NbPtS3Se (Pm) was studied in SCAN+rVV10, where its volume per atom equals 19 Å³ per atom.